Mo2Ta2W in I4mm, #107, ε_biax = +0.75% in the (001) plane by DFT (PBEsol) → a 3.203 Å, cell length c 15.89 Å, volumetric mass density 15.03 g/cm^3, mean NN distance 2.740 Å, minimum first-shell coordination distance d_min of W 2.714 Å, longest W bond length in the first coordination shell 3.229 Å
GeO6Pb2Ru in I4/m, #87 by r2SCAN meta-GGA → average DOS within approximately ±0.2 eV of the Fermi level 0.341 states/eV per atom, spin polarisation in the vicinity of the Fermi level -98.68 %, maximum site-projected spin moment 1.369 μ_B
LiPSe2 in P4/mmm, #123 by DFT (PBE) → shear sound speed (polycrystalline) 2.832 km/s, Debye temperature (elastic) 355.8 K
YCd2InO5 in P63/mmc by DFT (PBEsol) → bulk modulus B 130 GPa
AgCo2Cu in R3m, #160 by DFT (PBEsol) → average DOS within approximately ±0.2 eV of the Fermi level 0.588 states/eV per atom, mean Fermi velocity ⟨vF⟩ 4.700 10⁵ m/s, spin polarisation in the vicinity of the Fermi level -47.85 %, maximum site-projected spin moment 1.668 μ_B
S5Se3Sn4 in P3m1, #156 by DFT-LDA → V/N 22.8 Å³ per atom
Ba2Cu3O7Sc in Pmmm, #47, under 8 GPa by DFT (PBEsol) → average DOS within approximately ±0.4 eV of the Fermi level 0.280 states/eV per atom
GaHgMn4O7 in P63/mmc, #194 by PBE+U → maximum site-projected spin moment 4.590 μ_B